Calculated properties

We ran DFT-r2SCAN on a neutral palladium-site vacancy in B2 Ni3 Pd1 (Fmm2) (36-atom host supercell) and found that its average nearest-neighbor outward relaxation at the defect site is -0.092 Å and its largest host-atom relaxation distance is 0.262 Å.

When a neutral zirconium-site vacancy (next to 3 Si and 4 Zn) in Si1 Zn1 Zr2 (Amm2) (28-atom host supercell) is calculated with DFT-r2SCAN, the average nearest-neighbor outward relaxation at the defect site is -0.112 Å and the largest host-atom relaxation distance is 0.242 Å.

We ran DFT-HSE06 on a neutral lithium-site vacancy (12-fold site) in Br1 Li10 N3 (P-6m2) (28-atom host supercell) and found that its average nearest-neighbor outward relaxation at the defect site is 0.055 Å and its largest host-atom relaxation distance is 0.248 Å.

We ran DFT-r2SCAN on a neutral hydrogen-site vacancy in CsCl-type rubidium hydride (32-atom host supercell) and found that its average nearest-neighbor outward relaxation at the defect site is 0.062 Å and its largest host-atom relaxation distance is 0.062 Å.